First-principles data

fcc Sc by r2SCAN -> colour CIELAB (L*) 71, colour CIELAB (a*) 3, colour CIELAB (b*) 2, colour CIELAB (C*) 3
Nb5PdAu4 in P4/mmm by r2SCAN -> colour CIELAB (L*) 80, colour CIELAB (a*) 1, colour CIELAB (b*) 6, colour CIELAB (C*) 7
orthorhombic Sr2SnN in Cmcm by r²SCAN+rVV10 -> colour CIELAB (L*) 71, colour CIELAB (a*) 2, colour CIELAB (b*) 6, colour CIELAB (C*) 6
SrYPd2In4 in Amm2 by r2SCAN -> colour CIELAB (L*) 78, colour CIELAB (a*) -1, colour CIELAB (b*) 0.00, colour CIELAB (C*) 1
hexagonal Ba4SrAl6 in P-6m2 by r2SCAN -> colour CIELAB (L*) 75, colour CIELAB (a*) 2, colour CIELAB (b*) 2, colour CIELAB (C*) 3
LaNi2SnGe in P4/nmm by r2SCAN -> colour CIELAB (L*) 73, colour CIELAB (a*) 1, colour CIELAB (b*) 7, colour CIELAB (C*) 7
Ca3Ni2 in R-3 by r2SCAN -> colour CIELAB (L*) 78, colour CIELAB (a*) 1, colour CIELAB (b*) -2, colour CIELAB (C*) 2
tetragonal CoNi8 in I4/mmm by r2SCAN -> colour CIELAB (L*) 86, colour CIELAB (a*) 0.00, colour CIELAB (b*) -1, colour CIELAB (C*) 1